First-principles data

Compound, Symmetry, System, Theory, Calculated band-gap energy [eV], observed
rhombohedral CdZnAsI, R3m, -, GGA-PBE, 0.00, -
scheelite-type AgReO4, -, (100) plane strained biaxially by +2.4%, WC, 1.89, -
chalcopyrite CuAlS2, I-42d, uniaxial strain ε = -1% along [001], GGA-PBE, 1.63, "unstrained CuAlS2 (chalcopyrite, I-42d): band gap 3.46 eV"
CdI2-type FeBr2, P-3m1, "+2% uniaxial strain along [11-20], other dimensions held", r2SCAN+rVV10, 0.00, -
cubic NiTiF6, Fm-3m, in the NiZrF6 lattice, B3LYP, 5.46, -
monoclinic ordered Ge0.25Si0.75O2, C2/m, (001) plane strained biaxially by -1.6%, HSE06@PBE, 6.27, -
tetragonal Cs2Cd2Cl3I3, P-4m2, -, GGA-PBE, 0.32, -
rhombohedral CdCu3SnSiO8, R3m, (0001) plane strained biaxially by -3%, GGA-PBE, 0.28, -
tetragonal AlB3N4, P-4m2, (110) plane strained biaxially by -1.5%, GGA-PBE, 3.20, -
ordered In0.5Ga0.5Te, -, isolated sheet, GGA-PBE, 1.39, -
Pb2SnTiO6, R3m, -, r2SCAN0, 5.13, -
tetragonal Na2HfVO4, P4/mmm, -, LAK, 0.00, -
CuC5N3H4S, P21, at 4 GPa, HSE06 hybrid DFT, 2.39, -
trigonal Cu2InAlO4, P-3m1, -, HSE06 hybrid DFT, 2.17, -
hexagonal ordered W0.5Mo0.5Te2, P-6m2, (0001) plane strained biaxially by +3%, DFT-LDA, 0.40, -
rhombohedral BiFeO3, -, at 1.5 GPa, HSE06 hybrid DFT, 3.25, -
tetragonal Na4IrO4, I4/m, at 5 GPa, GGA-PBE, 0.00, -
orthorhombic CdGeO2Cl2, Pmm2, -, PBE+D3(BJ), 0.84, -
trigonal Pb4C3Ge, P3m1, -, optB88-vdW, 0.00, -
MoReSe4, -, "isolated sheet, in the MoReS4 lattice", GGA-PBE, 0.00, -
orthorhombic ordered Zr0.8Hf0.2O2, Immm, -, HSE06 hybrid DFT, 5.02, -
rhombohedral ordered GaP0.6Sb0.4, R3m, -, WC, 0.00, -
tetragonal GeZrO4, P-4m2, -, WC, 1.05, -
orthorhombic Sn5ZnO6, Pmm2, uniaxial strain ε = -1% along [010], HSE06@PBE, 0.47, -